DFT results

formula  space group  case  method  remark  result
nitrogen-containing SiO2 on the ±(0001) surfaces of 4H-SiC  -  O atom (bonded to 1 C at 1.44 Å and 1 Si at 1.63 Å with an angle of 133°; 0.7 Å into the amorphous SiO2 from the interface at the C face (000-1) of 4H-SiC) in a stack  hybrid DFT (HSE06)  one small model of the interface  O IAO charge (ground state) -0.68 e
hydrogen interstitial in a-In2O3  -  in charge state +1, bonded as H–O(In)3 with O–In distances 2.25, 2.30, 2.35 Å, next O 1.8 Å from H  DFT (r2SCAN)  a learned potential made the glass; this method's wavenumbers just missed their lab check  harmonic vibrational frequency of the O-H stretch 3140 cm^-1; O-H bond length 0.996 Å; Bader charge on H 0.61 e
clean (111) surface of copper  -  tricarbonyl(trimethylenemethane)ruthenium adsorbed on a full inhibitor layer of diethyl sulfide (bound by Et2S → C4H9S* + ½ H2; 2.7 per nm²), less one molecule per cell,, supercell area 1.48 nm², p_gas = 10 Pa  transition-state theory on optB88-vdW//r2SCAN+rVV10  not checked against measurements; the inhibitors move aside, over an unknown barrier; with estimated vibrations  log₁₀ of the equilibrium fractional surface coverage of the undissociated molecule at 250 °C, reactions excluded -10.5
homoepitaxial Pt adatom on Pt(111) under 1.5% biaxial compressive strain  -  -  DFT (PBEsol)  the same calculation in r2SCAN+rVV10 missed its lab check on metal adatoms  E_ads (vs. isolated atom, negative = bound) -4.877 eV
Cu_Sc in Al3Sc(111) (Al/Sc-terminated, site depth 0.2 Å)  -  -  r2SCAN+rVV10 on rescaled rev-vdW-DF2 geometries  the same calculation in rev-vdW-DF2 missed its lab check on pure metals  Cu_Sc defect formation energy with chemical potentials from solid Cu and solid Sc 2.19 eV; segregation energy ΔE_seg referenced to a like site 4.9 Å beneath the surface (negative values favour this site) -0.61 eV
amorphous phase of InGaZnO4 (3 K/ps quench)  -  Ga atom (bonded to 4 O; 3.17 Å from the defect) at an O vacancy holding two H (charge +2; as one H on metal and a hydroxyl; the missing O was bonded to 2 In and 1 Zn; nearest metals In at 2.1 Å, Zn at 2.1 Å, In at 2.2 Å, Ga at 2.9 Å and Zn at 3.4 Å)  LAK on r2SCAN geometries  such values missed their lab check; a learned potential made the glass  gallium-71 quadrupolar coupling C_Q -18.9 MHz
ordered Hf0.5Zr0.5O2  Pc, monoclinic  W-on-Hf substitution, spin state with total moment 2 μB for defect charge 0 and 3 μB for defect charge -1  DFT (r2SCAN)  this method missed its lab check  (0/−1) CTL above the VBM 4.01 eV; (0/−1) CTL below the CBM 0.46 eV
Heusler Cu2ZrAl  Fm-3m, cubic  r2SCAN-relaxed structure  LAK  -  resistivity–mean free path product, constant-λ approximation 12.4 ×10⁻¹⁶ Ω m²
structurally rearranged OH-functionalized amorphous SiO2 surface following OH-to-Cl ligand exchange at 4.1 nm⁻²  -  reaction OH(surface) + HCl(g) → Cl(surface) + H2O(g), 1.45 nm² surface cell  r2SCAN+rVV10  not checked against measurements; a rebuilt layer, which a real surface needn't reach; one patch of a glass that a learned potential made  mean reaction energy between zero coverage and this coverage 0.23 eV; ΔE_r averaged over the coverage interval starting at 2.8 nm⁻² and ending at this coverage 0.25 eV
scission of surface-bound Rh(CH2CHCH2)(CO)2 into surface-bound Rh(CH2CHCH2)(CO) and CO on Rh(211)  -  -  harmonic transition-state theory on r2SCAN+rVV10//rev-vdW-DF2  the same calculation in rev-vdW-DF2 missed its lab check on barriers; the slab's lower magnetic state isn't used  log10(k_f/s⁻¹) at 200 °C 11.8; log10(k_f/s⁻¹) at 300 °C 12.1; log10(k_f/s⁻¹) at 400 °C 12.2; base-10 logarithm of the per-site reverse rate constant in s⁻¹ at 300 °C and unit coverages 7.9; log10 of the reaction probability per gas-surface collision at 300 °C 0.0
free pair of neutral beryllium and cadmium atoms  -  lowest-energy electronic solution found, vs. two non-interacting atoms  scalar-relativistic PBE0  not checked against measurements  energy relative to the separated atoms at R = 1.5 Å 6.512 eV; energy relative to the separated atoms at R = 1.6 Å 4.721 eV; energy relative to the separated atoms at R = 1.8 Å 2.463 eV; energy relative to the separated atoms at R = 2 Å 1.152 eV; energy relative to the separated atoms at R = 2.2 Å 0.464 eV; energy relative to the separated atoms at R = 2.4 Å 0.118 eV
gas-phase ligand exchange CoCp2 + AlCl3 → CoCpCl + AlCpCl2  -  -  collision-limit rate theory on r2SCAN-D4//ωB97X-D3(BJ)  not checked against measurements; no saddle was found, and the real rate may be far lower; needs a change of spin, so may be far slower  log10 of an upper bound on the rate constant in cm³ molecule⁻¹ s⁻¹ (100 °C, quartet path, high-pressure limit) -20.5; log10 of an upper bound on the rate constant in cm³ molecule⁻¹ s⁻¹ (200 °C, quartet path, high-pressure limit) -17.7; log10 of an upper bound on the rate constant in cm³ molecule⁻¹ s⁻¹ (300 °C, quartet path, high-pressure limit) -15.9; log10 of an upper bound on the rate constant in cm³ molecule⁻¹ s⁻¹ (400 °C, quartet path, high-pressure limit) -14.7
3C-carborundum  -  Er-on-Si substitution  r2SCAN with HSE06 band edges  this method missed its lab check on levels  E_ZPL (electron capture, initial charge 0) 1.14 eV; relaxation energy for electron capture in charge state 0 0.48 eV; average phonon energy ⟨ħω⟩ for electron trapping at a defect of charge 0 73 meV; Huang–Rhys factor S (lower bound, electron capture, q = 0) 6.5; classical electron capture barrier for charge state 0 0.23 eV; emission bandwidth at 300 K for electron capture by a center of charge 0 0.47 eV
molybdenum  Im-3m, cubic  vacancy-mediated jump of one Nb solute atom into an adjacent vacant Mo site, d = 2.73 Å, Δ(x, y, z) = (0.5, 0.5, 0.5) in fractional coordinates  RPBE  not checked against measurements  migration energy E_m 1.11 eV
non-crystalline In-Ga oxide of metal composition In:Ga = 1:5  -  Ga atom (bonded to 4 O at 1.82 to 1.84 Å), pristine, quenched model 2  HSE06 on r2SCAN geometries  such values missed their lab check; a learned potential made the glass  gallium-71 quadrupolar coupling C_Q 13.0 MHz
clean (110) surface of tungsten  -  reaction Si2Cl6 → Si(SiCl3)Cl2* + Cl* at a full inhibitor layer of aniline (bound by aniline → C6H6N* + ½ H2; 2.0 per nm²), less one molecule per cell,, 1.48 nm² supercell  optB88-vdW//r2SCAN+rVV10  not checked against measurements; other bonds change too  ΔE_r for forming the adsorbed products from the non-interacting reactants -3.97 eV